DFT results

orthorhombic AgPt<sub>5</sub>Pd<sub>3</sub> [Imm2]; r²SCAN+SOC (remark: doubtful: it includes the strain energy of another functional's geometry); mixing energy relative to Pt<sub>8</sub>Ag and Pd<sub>8</sub>Ag in the I4/mmm structure: -23.54 meV atom⁻¹